Calculated properties

Interstitial Si in zinc-blende InAs (space group F-43m) (charge +2) was studied in r2SCAN (remark: the host's gap nearly or wholly closes in this functional), where its on-site IFC of Si (isotropic) equals 5.1 eV/Å². Si_Ga in GaAs (net charge +1 e) was studied in PBEsol, where its on-site IFC of Si (isotropic) equals 11.5 eV/Å².